Simulation summary

* beta-Si3N4, point defect Sc_Si, overall spin moment 1 μB when the defect charge is 0, 0 μB when it is -1: DFT-HSE06 (0/-) CTL above the VBM 0.58 eV, (0/-) CTL below the CBM 5.18 eV
* Rh_W in free-standing monolayer 2H-WSe2: r²SCAN+rVV10+SOC (remark: such values missed their lab check) (2+/+) CTL above the VBM -0.67 eV, (2+/+) CTL below the CBM 2.09 eV, CTL (+2/+1) w.r.t. vacuum -5.76 eV, (+/0) CTL above the VBM 0.17 eV, (+/0) CTL below the CBM 1.24 eV, CTL (+1/0) w.r.t. vacuum -4.92 eV
* wurtzite AlN (P6_3mc, hexagonal), point defect Pt_i: DFT-HSE06 (remark: a lower state may be missing; not converged with the cell's size; spin-orbit coupling matters here, and is left out; less sure for a partly filled d or f shell; the host's gap may be too narrow; this method missed its lab check) (0/2-) CTL above the VBM 5.21 eV, (0/2-) CTL below the CBM 0.38 eV
* an adatom of Au on free-standing monolayer 1T-HfS2: rev-vdW-DF2 (remark: depends on the cell's size; such values missed their lab check) (0/-) CTL above the VBM 1.34 eV, (0/-) CTL below the CBM -0.12 eV, CTL (0/-1) w.r.t. vacuum -5.18 eV
* 4H-SiC, F_i–O_C pair, lowest-energy configuration for each charge state: DD-r²SCAN (remark: not checked against measurements) (+/0) CTL above the VBM 2.98 eV, pressure coefficient of the (+1/0) transition level relative to the valence band maximum 10 meV/GPa, pressure coefficient of the depth of the (+1/0) charge transition level below the conduction band edge -7 meV/GPa
* monoclinic Ga2O3, point defect Rh_Ga, lowest-energy configuration for each charge state: DFT-HSE06 (remark: not checked against measurements) (+/0) CTL above the VBM 1.51 eV, pressure coefficient of the (+1/0) transition level relative to the valence band maximum 6 meV/GPa, pressure coefficient of the depth of the (+1/0) charge transition level below the conduction band edge 40 meV/GPa
* Au adsorbed on free-standing monolayer 1T-HfSe2: rev-vdW-DF2 (remark: such values missed their lab check) (+/0) CTL above the VBM 0.44 eV, (+/0) CTL below the CBM 0.13 eV, CTL (+1/0) w.r.t. vacuum -5.25 eV, (0/-) CTL above the VBM 0.59 eV, (0/-) CTL below the CBM -0.03 eV, CTL (0/-1) w.r.t. vacuum -5.10 eV
* zincite (ZnO), point defect N_i, overall spin moment 2 μB when the defect charge is +1, 1 μB when it is 0: HISS (remark: this method missed its lab check) (+/0) CTL above the VBM 2.45 eV, (+/0) CTL below the CBM 1.01 eV